Calculated properties

According to r²SCAN+rVV10, an isolated Pd adatom at the A step of stepped Rh(111) (square microfacet) (remark: this method missed its lab check on barriers; the slab's magnetism may be an artefact) has an upper-terrace surface diffusion activation energy, hop mechanism of 0.140 eV, a diffusion barrier for hopping along the lower step edge of 0.500 eV, a step-descent barrier by hopping, from the upper step edge of 0.581 eV, a Schwoebel barrier for hopping over the step edge (descent saddle less terrace saddle) of 0.499 eV, a step-edge exchange barrier for downward transport, referenced to the adatom at the upper edge of 0.683 eV and an Ehrlich-Schwoebel (ES) barrier, exchange mechanism, as descent saddle minus terrace saddle of 0.601 eV.
At the PBEsol level, Sn/Pt(100), single adatom at a close-packed step (remark: the same calculation in r2SCAN+rVV10 missed its lab check on barriers) shows an upper-terrace surface diffusion activation energy, hop mechanism of 0.837 eV, a diffusion barrier for hopping along the lower step edge of 0.482 eV, a step-descent barrier by hopping, from the upper step edge of 0.976 eV, a Schwoebel barrier for hopping over the step edge (descent saddle less terrace saddle) of 0.241 eV, a step-edge exchange barrier for downward transport, referenced to the adatom at the upper edge of 1.100 eV and an Ehrlich-Schwoebel (ES) barrier, exchange mechanism, as descent saddle minus terrace saddle of 0.365 eV.
At the r²SCAN+rVV10 level, an isolated Sb adatom at the B-type step (triangular microfacet) on Ru(0001) (remark: this method missed its lab check on barriers; the slab's magnetism may be an artefact) shows an upper-terrace surface diffusion activation energy, hop mechanism of 0.248 eV, a step-descent barrier by hopping, from the upper step edge of 0.665 eV and a Schwoebel barrier for hopping over the step edge (descent saddle less terrace saddle) of 0.513 eV.
At the PBEsol level, an isolated Zn adatom at the B-type step (triangular microfacet) on Ag(111) (remark: the same calculation in r2SCAN+rVV10 missed its lab check on barriers) shows an upper-terrace surface diffusion activation energy, hop mechanism of 0.070 eV, a diffusion barrier for hopping along the lower step edge of 0.259 eV, a step-descent barrier by hopping, from the upper step edge of 0.193 eV, a Schwoebel barrier for hopping over the step edge (descent saddle less terrace saddle) of 0.126 eV, a step-edge exchange barrier for downward transport, referenced to the adatom at the upper edge of 0.136 eV and an Ehrlich-Schwoebel (ES) barrier, exchange mechanism, as descent saddle minus terrace saddle of 0.068 eV.